Simulation summary

When ordered Nb2W2.5Mo0.5 (#123) is calculated with WC, the average DOS within approximately ±0.2 eV of the Fermi level is 0.503 states/eV per atom.
We ran r2SCAN+rVV10 on Fe2Co3Pt (#164) (under uniaxial strain of +2.4% in the [0001] direction) and found that its average DOS within approximately ±0.2 eV of the Fermi level is 0.699 states/eV per atom, its degree of spin polarisation around E_F is -64.23 % and its largest on-site spin moment is 2.924 Bohr magnetons.
When V5Ge (#65) (under biaxial strain of +1.5% in the (100) plane, other dimensions fixed) is calculated with r2SCAN meta-GGA, the average DOS within approximately ±0.2 eV of the Fermi level is 0.863 states/eV per atom, the strain energy E_s is 7.595 meV/atom and the mean in-plane normal stress in the tension-positive convention is 6.073 GPa.
We ran HSEsol on Cu2ZnSi2 (C2/m) (-1% biaxial strain in the (001) plane) and found that its average DOS within approximately ±0.2 eV of the Fermi level is 0.216 states/eV per atom and its mean in-plane normal stress in the tension-positive convention is -1.980 GPa.
When Hf4Cr2IrRh (P4/mmm) is calculated with DFT (PBEsol), the average DOS within approximately ±0.2 eV of the Fermi level is 0.772 states/eV per atom, the degree of spin polarisation around E_F is -39.64 % and the largest on-site spin moment is 0.990 Bohr magnetons.
We ran DFT (PBEsol) on Cs2TaBr6 (#225) and found that its average DOS within approximately ±0.2 eV of the Fermi level is 1.014 states/eV per atom, its polycrystalline shear modulus in the Voigt-Reuss-Hill approximation is 6.72 GPa, its VRH Young's modulus is 16.96 GPa, its C11 is 18.33 GPa, its C12 is 8.65 GPa and its C44 is 8.37 GPa.
When IrPt2Si4 (#12) (cell parameters taken from IrPt2Ge4) is calculated with DFT (PBEsol), the average DOS within approximately ±0.2 eV of the Fermi level is 0.264 states/eV per atom.
When ordered Hf0.5Ti0.5MoSi2 (#25) (external pressure of 6 GPa) is calculated with AM05, the average DOS within approximately ±0.2 eV of the Fermi level is 0.438 states/eV per atom.
We ran DFT (PBEsol) on La4Rh4InPb (#12) (cell parameters taken from La4Rh4InGa) and found that its average DOS within approximately ±0.2 eV of the Fermi level is 0.810 states/eV per atom.
When MnFe5PtCo (Amm2) is calculated with DFT (PBEsol), the average DOS within approximately ±0.2 eV of the Fermi level is 0.789 states/eV per atom, the degree of spin polarisation around E_F is 8.11 % and the largest on-site spin moment is 2.860 Bohr magnetons.
When CaLi2Al (#194) is calculated with HLE17, the average DOS within approximately ±0.2 eV of the Fermi level is 0.586 states/eV per atom.
We ran r2SCAN meta-GGA on Zr2Nb4FeAs2 (#38) and found that its average DOS within approximately ±0.2 eV of the Fermi level is 0.442 states/eV per atom.